First-principles data

We ran GGA-PBEsol on a TiAu<sub>3</sub>(100) slab (space group I4/mmm) (4.3 Å thick) and found that its work function Φ is 5.0 eV. We ran r²SCAN on a B2 HfCo(110) slab (space group Pm-3m) (13.2 Å thick) (remark: not the ground state; doubtful) and found that its work function Φ is 4.1 eV.